Calculated properties

Nb3CN2 [I4/mmm], Ta substituting for Nb (next to 1 C and 5 N), 16.7% Ta / GGA-PBEsol (remark: doubtful) / near-Fermi-level density of states (DOS, window half-width ≈ 0.4 eV) 0.462 states/eV per atom
Ag₃AsSe₄ [I4̄2m] / GGA-PBEsol / calculated largest spacing between adjacent energy levels near the Fermi level 0.648 eV / calculated energy separation between the highest filled and lowest empty states 0.000 eV
BiSb₃Se₄Te₂, I incorporated on the Se sublattice (site 4 of 4) in a sheet, 1-in-8 replacement / GGA-PBEsol / lattice parameter along the a axis 4.217 Å / cell parameter along the b axis 7.206 Å / geometric thickness (center to center of the outermost atoms) 7.465 Å / mean distance between the dopant and its 3 nearest neighbours 3.193 Å / ΔA_atom/A_atom 4.209 %
MgIn₂ [C2/m], neutral antisite Mg on the In sublattice, periodic cell with 27 atoms / GGA-PBEsol / near-Fermi-level density of states (DOS, window half-width ≈ 0.4 eV) 0.413 states/eV per atom